DFT (LDA) run on orthorhombic RuRhPtAl3 (010) surface (Amm2, #38), 4.2 Å thick film finished: vacuum work function = 4.92 eV
HISS run on monoclinic SrZn2F6 (010) surface (C2/m, #12), 8.0 Å thick film finished: theoretical Eg = 7.80 eV
DFT-PBEsol run on rhombohedral Mn2Cr3FeO8 (R-3m, #166) (remark: doubtful) finished: theoretical largest energy gap near the Fermi level = 0.563 eV
hybrid DFT (HSE06) run on Ti2InN MAX phase, As(In) center, with 12.5% arsenic (remark: doubtful: the cell isn't fully relaxed) finished: density of electronic states g(E) within roughly 0.4 eV on either side of the Fermi level = 0.388 states/eV per atom
r²SCAN+SOC run on CaLa2Cu4Si4 (Immm), neutral La vacancy, 33-atom cell, from the pure elements (remark: doubtful: it includes the strain energy of another functional's geometry) finished: formation energy = 4.75 eV
DFT-PBEsol run on trigonal SrMgAu2Ge2 (P-3m1, #164) finished: mean atomic volume = 20.7 A^3/atom
DFT-PBEsol run on Ag4Cu (P4/mmm), (101) surface, 8.4 Å film finished: surface energy σ = 1.26 J m-2
optB86b-vdW run on triclinic Mg5Rh4Ga2 (001) surface (P-1, #2), 14.9 Å thick film finished: density of electronic states g(E) within roughly 0.2 eV on either side of the Fermi level = 0.355 states/eV per atom
SOGGA run on hexagonal WRh3 (P63/mmc, #194), Mo(W) center, 1-in-6 replacement finished: density of electronic states g(E) within roughly 0.4 eV on either side of the Fermi level = 0.723 states/eV per atom
DFT (r2SCAN) run on rhombohedral Y3Zr3TaN8 (R-3m, #166), neutral V(Zr) center, 30 atoms per supercell finished: average outward displacement of the defect's nearest neighbors = 0.141 Å, maximum atomic displacement in the host lattice = 0.218 Å
SevenNet-0 (machine-learned potential) run on tetragonal CdSnZn2Te4 (I-4, #82), Sb(Cd) center, 1-in-4 replacement finished: substitution energy E_sub = 1.20 eV
HISS run on trigonal UBi2O6 (10-11) surface (P-3m1, #164), 9.5 Å thick film finished: CBM depth below vacuum = 3.23 eV
PBEsol+DMFT run on monoclinic ZrTi2SnS8 (P2/m, #10), neutral Sn(Ti) center (site 2 of 2), 24 atoms per supercell finished: largest lasting magnetic moment of any d shell in the paramagnetic regime = 0.046 μB, largest instantaneous d-electron local moment = 1.418 μB
r²SCAN+rVV10 run on tetragonal Fe8Co5Ni3 (P4mm, #99), Ru(Fe) center (site 8 of 8), with 12.5% ruthenium finished: density of electronic states g(E) within roughly 0.4 eV on either side of the Fermi level = 0.754 states/eV per atom, spin polarization near the Fermi level = -59.44 %, net spin magnetisation per cell = 34.58 μB, highest spin magnetic moment among all atomic sites = 3.184 μB
hybrid DFT (HSE06) run on cubic MnNiSn (F-43m, #216) (remark: doubtful: it includes the strain energy of another functional's geometry) finished: formation energy from the elements = -0.23 eV atom⁻¹
BEEF-vdW run on cubic MoMn2Co (Fm-3m, #225), neutral V(Mo) center, 32-site supercell, all Δμ = 0 relative to the elemental phases (remark: doubtful: it includes the strain energy of another functional's geometry) finished: formation energy = 1.45 eV